DFT results

With transition-state theory on r2SCAN+rVV10, we obtain for the etch step (*O)2SiF2 + COF2(g) → (*O)SiF3 + *OCOF (COF2 breaking the Si-O back bond) on F-covered SiO<sub>2</sub>(0001) (α-quartz, 9.7 F/nm²) (A<sub>cell</sub> = 1.44 nm²) (remark: this method missed its lab check on barriers) a log10 of the reaction rate per free site in s⁻¹ from the gas phase at 1 Torr and 25 °C of -31.9, a log10 of the reaction rate per free site in s⁻¹ from the gas phase at 1 Torr and 250 °C of -18.1, a log10 of the reaction rate per free site in s⁻¹ from the gas phase at 1 Torr and 600 °C of -10.6, a log10 k (k in s⁻¹, reaction from the adsorbed state, 25 °C) of -25.5, a log10 k (k in s⁻¹, reaction from the adsorbed state, 250 °C) of -10.1 and a log10 k (k in s⁻¹, reaction from the adsorbed state, 600 °C) of -1.9.
Calculations on the ligand transfer F* + SiHCl(CH3)2 → Cl* + SiHF(CH3)2, which hands Cl to a top Hf atom (originally bonded to 6 F) on amorphous HfF<sub>4</sub> (1.39 nm² slab cell) with transition-state theory on HSE06-D3(BJ)//r2SCAN+rVV10 (remark: r2SCAN+rVV10 missed its lab check on barriers; one site of one small amorphous model) yield a log10 of the reaction rate per free site (s⁻¹) from the gas at 1 Torr and 150 °C of 2.0, a log10 of the reaction rate per free site (s⁻¹) from the gas at 1 Torr and 250 °C of 1.6, a log10 of the reaction rate per free site (s⁻¹) from the gas at 1 Torr and 350 °C of 1.4, a log10 of the surface reaction rate constant in s⁻¹ at 150 °C, from the adsorbed state of 5.3, a log10 of the surface reaction rate constant in s⁻¹ at 250 °C, from the adsorbed state of 6.7 and a log10 of the surface reaction rate constant in s⁻¹ at 350 °C, from the adsorbed state of 7.6.
Calculations on the reaction GeH3(g) + H* → GeH4(g) (abstraction by a radical) at a surface Ge atom on hydrogen-terminated Ge(111) surface (in-plane supercell area 1.25 nm²) with transition-state theory on RPBE//r2SCAN+rVV10 (remark: r2SCAN+rVV10 missed its lab check on barriers) yield a log10 of the reaction rate per free site in s⁻¹ from the gas at 1 Torr and 300 °C of 1.5, a log10 of the reaction rate per free site in s⁻¹ from the gas at 1 Torr and 400 °C of 1.9 and a log10 of the reaction rate per free site in s⁻¹ from the gas at 1 Torr and 500 °C of 2.2.
Calculations on the etch step (*Ge)2GeF2 + HF(g) → (*Ge)GeF3 + *GeH (HF breaking the Ge-Ge back bond; once the site has reacted with 1 HF) on (100)-(2×1) Si<sub>0.5</sub>Ge<sub>0.5</sub> with one H on each dimer atom (1.22 nm² slab cell) with transition-state theory on ωB97M-V//r2SCAN+rVV10 (remark: r2SCAN+rVV10 missed its lab check on barriers; one random arrangement of the alloy) yield a log10 of the reaction rate per free site (s⁻¹) from the gas at 1 Torr and 25 °C of -24.0, a log10 of the reaction rate per free site (s⁻¹) from the gas at 1 Torr and 250 °C of -12.4, a log10 of the reaction rate per free site (s⁻¹) from the gas at 1 Torr and 600 °C of -6.1, a log10 of the surface reaction rate constant in s⁻¹ at 25 °C, from the adsorbed state of -21.0, a log10 of the surface reaction rate constant in s⁻¹ at 250 °C, from the adsorbed state of -6.6 and a log10 of the surface reaction rate constant in s⁻¹ at 600 °C, from the adsorbed state of 1.1.
Calculations on the reaction N-BCl2* + NH3 → N-BCl(NH2)* + HCl (co-reactant's ligand exchange; following N-H* + BCl3 → N-BCl2* + HCl; the grafted B is bonded to one NH of the surface) on β-Si3N4(0001) with 6.0 NH2 and 6.0 NH per nm² (1.50 nm² cell) with transition-state theory on ωB97M-V//r2SCAN+rVV10 (remark: r2SCAN+rVV10 missed its lab check on barriers; the products lie above the transition state) yield a log10 of the reaction rate per free site in s⁻¹ from the gas at 1 Torr and 300 °C of 4.6, a log10 of the reaction rate per free site in s⁻¹ from the gas at 1 Torr and 400 °C of 4.1, a log10 of the surface reaction rate constant in s⁻¹, starting from the adsorbed state, at 100 °C of 8.0, a log10 of the surface reaction rate constant in s⁻¹, starting from the adsorbed state, at 200 °C of 9.1, a log10 of the surface reaction rate constant in s⁻¹, starting from the adsorbed state, at 300 °C of 9.8 and a log10 of the surface reaction rate constant in s⁻¹, starting from the adsorbed state, at 400 °C of 10.3.
Calculations on the etch step (*Si)3Si(CH3) + H2O(g) → (*Si)3Si(OH) + CH4(g) (H2O replacing CH3) on Si(111), with one CH3 on each top Si atom (1.15 nm² slab cell) with transition-state theory on rev-vdW-DF2//r2SCAN+rVV10 (remark: r2SCAN+rVV10 missed its lab check on barriers) yield a log10 of the reaction rate per free site (s⁻¹) from the gas at 1 Torr and 25 °C of -39.6, a log10 of the reaction rate per free site (s⁻¹) from the gas at 1 Torr and 250 °C of -21.7 and a log10 of the reaction rate per free site (s⁻¹) from the gas at 1 Torr and 600 °C of -12.1.
With transition-state theory on ωB97M-V//r2SCAN+rVV10, we obtain for the reaction SiH4(g) → SiH3* + H* (dissociative adsorption; SiH3 goes to the P atom and H to the In atom) at the two atoms of one dimer (bare In and bare P) on clean InP(001)-2×4 with mixed dimers (2.77 nm² cell) (remark: r2SCAN+rVV10 missed its lab check on barriers) a log10 of the reaction rate per free site in s⁻¹ from the gas at 1 Torr and 400 °C of -2.8, a log10 of the reaction rate per free site in s⁻¹ from the gas at 1 Torr and 550 °C of -1.7, a log10 of the reaction rate per free site in s⁻¹ from the gas at 1 Torr and 700 °C of -0.9 and a log10 of the surface reaction rate constant in s⁻¹, starting from the adsorbed state, at 400 °C of 4.7.